Compound, Space group, System, Functional, Remark, Result
BiSbSe4, "Cmmm, no. 65", -, revPBE, -, D(E) averaged from about 0.2 eV below to about 0.2 eV above E_F 0.773 states/eV per atom
MnFe2Co, R-3m, +2% uniaxial strain along [11-20], DFT-PBE, doubtful, D(E) averaged from about 0.2 eV below to about 0.2 eV above E_F 1.330 states/eV per atom; average electron speed at the Fermi level 2.788 10⁵ m/s; spin polarization around the Fermi energy -14.67 %; maximum spin magnetic moment on a single atom 1.915 Bohr magnetons; strain energy E_s 2.434 meV/atom; tension-positive uniaxial stress 3.481 GPa
Ni3Pd3FeMn, "P4mm, no. 99", -, r2SCAN+rVV10, -, D(E) averaged from about 0.2 eV below to about 0.2 eV above E_F 0.512 states/eV per atom; spin polarization around the Fermi energy -43.55 %; maximum spin magnetic moment on a single atom 3.946 Bohr magnetons
TiMoN2, P3m1, -, RPBE+SOC, -, D(E) averaged from about 0.2 eV below to about 0.2 eV above E_F 0.440 states/eV per atom; average electron speed at the Fermi level 2.363 10⁵ m/s
TiY3O6, "P-62m, no. 189", -, SCAN, -, D(E) averaged from about 0.2 eV below to about 0.2 eV above E_F 0.409 states/eV per atom; spin polarization around the Fermi energy 80.23 %; maximum spin magnetic moment on a single atom 0.584 Bohr magnetons
fcc Ru, -, -, DFT-PBE, -, D(E) averaged from about 0.2 eV below to about 0.2 eV above E_F 1.052 states/eV per atom; average electron speed at the Fermi level 6.952 10⁵ m/s
TaGa, "Cmmm, no. 65", +1.5% uniaxial strain parallel to [010], DFT (LDA), -, D(E) averaged from about 0.2 eV below to about 0.2 eV above E_F 0.399 states/eV per atom; average electron speed at the Fermi level 5.707 10⁵ m/s; strain energy E_s 1.796 meV/atom; tension-positive uniaxial stress 2.541 GPa
MoNbSe4, "P-6m2, no. 187", +0.75% (0001) biaxial strain, GFN1-xTB (tight binding), doubtful: it relaxed to a cell whose proportions differ from the given one's by over 8%, D(E) averaged from about 0.2 eV below to about 0.2 eV above E_F 0.817 states/eV per atom; strain energy E_s 1.038 meV/atom; ⟨σ_∥⟩ (tension positive) 1.027 GPa
ordered AlTe0.5S0.5, "Fmmm, no. 69", -, DFT (LDA), -, D(E) averaged from about 0.2 eV below to about 0.2 eV above E_F 0.106 states/eV per atom
MoTaC2, "P4/mmm, no. 123", -, PW91, -, D(E) averaged from about 0.2 eV below to about 0.2 eV above E_F 0.477 states/eV per atom; average electron speed at the Fermi level 6.654 10⁵ m/s
Co2TiAl4, Cm, -0.75% uniaxial strain along [001], SCAN, -, D(E) averaged from about 0.2 eV below to about 0.2 eV above E_F 0.541 states/eV per atom
ε-SnAg3, "Pmmn, no. 59", -, LAK, -, D(E) averaged from about 0.2 eV below to about 0.2 eV above E_F 0.272 states/eV per atom
NiTa2, "I4/mcm, no. 140", fixed Zr2Ni cell, DFT-PBEsol, -, D(E) averaged from about 0.2 eV below to about 0.2 eV above E_F 1.101 states/eV per atom
ordered Nb0.5Ta0.5Co3, "P4/mmm, no. 123", -, WC, -, D(E) averaged from about 0.2 eV below to about 0.2 eV above E_F 0.858 states/eV per atom
NbHfS4, -, "2D sheet, fixed HfNbSe4 cell", WC, -, D(E) averaged from about 0.2 eV below to about 0.2 eV above E_F 0.488 states/eV per atom
Pd, "Fm-3m, no. 225", -, WC, -, D(E) averaged from about 0.2 eV below to about 0.2 eV above E_F 2.106 states/eV per atom; average electron speed at the Fermi level 2.992 10⁵ m/s
GeSn2C3, P3m1, at 2 GPa, rev-vdW-DF2, -, D(E) averaged from about 0.2 eV below to about 0.2 eV above E_F 0.253 states/eV per atom
PVC2, "P6_3mc, no. 186", -, PBE+D3(BJ), -, D(E) averaged from about 0.2 eV below to about 0.2 eV above E_F 0.650 states/eV per atom
MoSnS4, "Cm, no. 8", -, DFT (LDA), -, D(E) averaged from about 0.2 eV below to about 0.2 eV above E_F 0.325 states/eV per atom
Pd3Cu3Sn2, R-3m, -, DFT-PBEsol, -, D(E) averaged from about 0.2 eV below to about 0.2 eV above E_F 0.311 states/eV per atom
γ-TiH, "P4_2/mmc, no. 131", -1.2% (001) biaxial strain, DFT-r2SCAN, "doubtful: the k-mesh, or the interpolation on it, may be too coarse", D(E) averaged from about 0.2 eV below to about 0.2 eV above E_F 0.479 states/eV per atom
Cu3PS4, "Pm, no. 6", -, MS2, -, D(E) averaged from about 0.2 eV below to about 0.2 eV above E_F 0.383 states/eV per atom
Sn2NiPt, "P-3m1, no. 164", -, optB86b-vdW, -, D(E) averaged from about 0.2 eV below to about 0.2 eV above E_F 0.441 states/eV per atom; average electron speed at the Fermi level 8.180 10⁵ m/s
WSnSeTe3, "P3m1, no. 156", -, r2SCAN+rVV10, -, D(E) averaged from about 0.2 eV below to about 0.2 eV above E_F 0.363 states/eV per atom
L12 TiPt3, Pm-3m, -, rSCAN, doubtful, D(E) averaged from about 0.2 eV below to about 0.2 eV above E_F 0.346 states/eV per atom
Li2NF, "P-6m2, no. 187", under 5 GPa, revPBE, -, D(E) averaged from about 0.2 eV below to about 0.2 eV above E_F 0.100 states/eV per atom
CuPt-ordered In0.5Ga0.5Sb, -, -2% (11-20) biaxial strain, WC, -, D(E) averaged from about 0.2 eV below to about 0.2 eV above E_F 0.024 states/eV per atom
MgSiN2, "P-6m2, no. 187", -, DFT (LDA), -, D(E) averaged from about 0.2 eV below to about 0.2 eV above E_F 0.542 states/eV per atom; average electron speed at the Fermi level 2.288 10⁵ m/s
AuCuSn2, Imm2, -1.5% biaxial strain in the (100) plane, DFT (LDA), "doubtful: the k-mesh, or the interpolation on it, may be too coarse", D(E) averaged from about 0.2 eV below to about 0.2 eV above E_F 0.346 states/eV per atom
WNbS4, -, 2D sheet, GFN1-xTB (tight binding), -, D(E) averaged from about 0.2 eV below to about 0.2 eV above E_F 0.769 states/eV per atom
ordered Sn1.5Si0.5Pb3, "R3m, no. 160", -, DFT-PBEsol, -, D(E) averaged from about 0.2 eV below to about 0.2 eV above E_F 0.243 states/eV per atom
TaSi2CGe2, "P3m1, no. 156", -, DFT-PBE, -, D(E) averaged from about 0.2 eV below to about 0.2 eV above E_F 0.353 states/eV per atom